At the HSE06 level, As on Ga's site with added H near the interface of Al2O3 on cation-terminated In0.5Ga0.5As(001) (9.3 Å into the In0.5Ga0.5As from interface 2, the lower cation-terminated (001) face of In0.5Ga0.5As against Al2O3) (remark: one site in one model; the passivant doesn't stay bonded at the defect; not checked against measurements) shows a hydrogen binding energy (positive when bound, relative to the free atom) for a charge-conserving reaction at q = +1 of 2.10 eV, a binding energy (BE) relative to gas-phase atomic H (E_F − E_VBM = 0 in In₀.₅Ga₀.₅As, positive means bound) of 1.96 eV, a H binding energy relative to the gas-phase atom (positive when bound, E_F midway between the VBM and CBM of In₀.₅Ga₀.₅As) of 2.10 eV and an energy released on binding a free H atom with the Fermi level at the bottom of the In₀.₅Ga₀.₅As conduction band of 2.03 eV.
According to r2SCAN with a full core hole, an O atom (neighbours In at 2.09 Å (which has 5 O), In at 2.10 Å (5 O), In at 2.15 Å (5 O)) in amorphous In-Ga-Zn oxide (In:Ga:Zn = 3:1:2) (defect-free, quenched sample 6, 1 eV broadening, energy scale calibrated to ZnO's measured peak) (remark: such values missed their lab check; a learned potential made the glass) has a photon energy at which the O K-edge absorption cross section first reaches 0.25 Mb of 531.24 eV, a normalized first moment of the O K-edge XAS spectrum over 528–548 eV of 538.11 eV, a X-ray absorption peak energy E_p (O K edge, 1st of 5 peaks) of 532.7 eV, an energy of the 2nd of 5 peaks in the O K-edge XANES of 535.5 eV, a position of the 3rd of 5 oxygen K-edge X-ray absorption peaks of 538.4 eV and a location of the 4th of 5 maxima in the O K-edge absorption cross-section of 542.2 eV.